Calculated properties

formula	functional	energy from the start [eV]
Si: the Si(001) surface with 1 F, 1 Si and 1 H added, structure f6291b	PBEsol	-0.15